Zr₃Ti₆CN₂ (C2/m), +0.8% isotropic strain within the (001) plane by DFT-PBEsol -> density of states within about 0.4 eV of the Fermi level 0.724 states/eV per atom, energy relative to the unstrained cell 1.641 meV/atom, mean in-plane stress, positive in tension 2.171 GPa
La2Y3Ta2O12 (C2/m) by HLE17 (remark: doubtful: a missing or small moment may come from starting with too little spin, or none) -> density of states within about 0.4 eV of the Fermi level 0.122 states/eV per atom
Mg3ZnZr4Rh4 (I4mm) by r2SCAN+rVV10 -> density of states within about 0.4 eV of the Fermi level 0.577 states/eV per atom, energy of mixing from MgZrRh and ZnZrRh in the P4/nmm structure 2.272 meV/atom
Sr₂Ag₄AlPbGe₂ (C2) by DFT-PBEsol -> density of states within about 0.4 eV of the Fermi level 0.360 states/eV per atom, shear modulus (Hill average) 27.36 GPa, Young's modulus (Hill average) 71.91 GPa, highest zone-centre vibration of the computed cell 271.1 cm⁻¹, energy of mixing from SrAg2PbGe and SrAg2AlGe in the Imm2 structure -4.637 meV/atom, Poisson's ratio (Hill average) 0.314
Cd₂SnPbSb₄ (I4̄) by DFT (LDA) -> density of states within about 0.4 eV of the Fermi level 0.140 states/eV per atom, highest zone-centre vibration of the computed cell 178.9 cm⁻¹
Mg₂Sc₂Ni (Fmmm) by DFT (LDA) -> density of states within about 0.4 eV of the Fermi level 0.740 states/eV per atom
Pd5In (P2/m) by HSEsol -> density of states within about 0.4 eV of the Fermi level 0.545 states/eV per atom
ordered Sn₀.₂₅Si₀.₂₅Ge₀.₅ (P4̄m2) by SOGGA11 -> density of states within about 0.4 eV of the Fermi level 0.111 states/eV per atom, highest zone-centre vibration of the computed cell 361.9 cm⁻¹, energy of mixing from SiGe and SnGe in the F-43m structure 44.50 meV/atom
ZrRu₃O₈ (Immm) by DFT-PBEsol -> density of states within about 0.4 eV of the Fermi level 0.628 states/eV per atom
As₄Se₃O₄ (Amm2) by DFT-r2SCAN -> density of states within about 0.4 eV of the Fermi level 0.073 states/eV per atom
In₄Al₂N₃P₃ (C222), same cell size and shape as Ga₄Al₂N₃P₃ by DFT-PBEsol -> density of states within about 0.4 eV of the Fermi level 0.146 states/eV per atom
HfVGe (P4/nmm) by vdW-DF2 -> density of states within about 0.4 eV of the Fermi level 0.518 states/eV per atom
Au₂P₂Se₃S (Cm) by r2SCAN+D3(BJ) -> density of states within about 0.4 eV of the Fermi level 0.132 states/eV per atom, highest zone-centre vibration of the computed cell 493.7 cm⁻¹
Ti₂Co₂NiAl (P2/m) by DFT-r2SCAN -> density of states within about 0.4 eV of the Fermi level 0.804 states/eV per atom
BaLaZnIn₃ (P3m1) by r2SCAN+SOC -> density of states within about 0.4 eV of the Fermi level 0.373 states/eV per atom
Pt₂Ni₂Cu₃Ru (Fmmm) by DFT-HSE06 -> density of states within about 0.4 eV of the Fermi level 0.681 states/eV per atom, highest zone-centre vibration of the computed cell 269.9 cm⁻¹, energy of mixing from PtNiCu2 and PtNiRu2 in the P4/mmm structure 62.40 meV/atom
Pt₈B₃C (P4/mmm) by SCAN -> density of states within about 0.4 eV of the Fermi level 0.293 states/eV per atom
ZrNbAl₃Ga (R3m) by DFT-HSE06 -> density of states within about 0.4 eV of the Fermi level 0.339 states/eV per atom, shear modulus (Hill average) 97.68 GPa, Young's modulus (Hill average) 236.5 GPa, highest zone-centre vibration of the computed cell 495.7 cm⁻¹, energy of mixing from ZrNbAl4 and ZrNbGa4 in the F-43m structure -26.43 meV/atom, Poisson's ratio (Hill average) 0.210
Mo₃Mn₃Ir₃Si₂Ge (Imm2) by SOGGA (remark: doubtful) -> density of states within about 0.4 eV of the Fermi level 0.376 states/eV per atom, spin polarisation near the Fermi level 29.67 %, largest spin moment on one atom 2.555 μB
ordered Ta₀.₇₅Nb₀.₂₅Se₂ (R3̄m) by r2SCAN+rVV10 -> density of states within about 0.4 eV of the Fermi level 0.487 states/eV per atom
Ti₃As₄ (I4̄3d) by DFT (LDA) -> density of states within about 0.4 eV of the Fermi level 0.530 states/eV per atom
WTe3Se8 (R-3m), at 1 GPa by DFT-HSE06 (remark: doubtful) -> density of states within about 0.4 eV of the Fermi level 0.298 states/eV per atom
V2CAs2 (C2/m) by rVV10 -> density of states within about 0.4 eV of the Fermi level 0.658 states/eV per atom
Hf3ZrGe4Sb4 (I4mm), at 3 GPa by DFT-HSE06 -> density of states within about 0.4 eV of the Fermi level 0.267 states/eV per atom
MnFe₂S₄ (C2/m) by DFT-HSE06 -> density of states within about 0.4 eV of the Fermi level 0.175 states/eV per atom, spin polarisation near the Fermi level 46.87 %
BaPb3-type yttrium trialuminide by DFT-r2SCAN -> density of states within about 0.4 eV of the Fermi level 0.319 states/eV per atom
Zr₆NiGa₂ (P6̄2m) by DFT-PBEsol -> density of states within about 0.4 eV of the Fermi level 1.061 states/eV per atom, highest zone-centre vibration of the computed cell 221.1 cm⁻¹
SnSi₁₁ (P3m1) by optB88-vdW -> density of states within about 0.4 eV of the Fermi level 0.102 states/eV per atom
ScTiRe₄ (F4̄3m) by SOGGA -> density of states within about 0.4 eV of the Fermi level 0.902 states/eV per atom
IST (C2/m) by DFT-r2SCAN -> density of states within about 0.4 eV of the Fermi level 0.296 states/eV per atom
HfTaNb₇ (Cm) by DFT-r2SCAN -> density of states within about 0.4 eV of the Fermi level 1.340 states/eV per atom, highest zone-centre vibration of the computed cell 190.2 cm⁻¹, energy of mixing from Ta2Nb7 and Hf2Nb7 in the C2/m structure 6.577 meV/atom
Au₄SnSb (P4mm) by rMS-RPBEl -> density of states within about 0.4 eV of the Fermi level 0.323 states/eV per atom